Within r2SCAN, amorphous Si85Sr15 oxide (remark: a learned potential made the glass) is found to have an energy of formation per atom of -2.968 eV/atom.